| Compound | Space group | System | Method | Result |
|---|---|---|---|---|
| ScPtPd2 | P4/mmm | neutral Pt vacancy, 32-atom cell | GGA-PBEsol | density of states within about 0.4 eV of the Fermi level 0.670 states/eV per atom |
| tetragonal Mg4MnSTe4 | No. 82 | - | HSE | calculated band gap 2.91 eV |
| body-centered cubic Mo | - | - | WC | density of states within about 0.4 eV of the Fermi level 0.675 states/eV per atom |
| triclinic In6As5Sb | No. 2 | substitutional S impurity at the As site (S_As) (site 2 of 3), substituted fraction x = 1/10 | GGA-PBEsol | substitution energy -1.00 eV |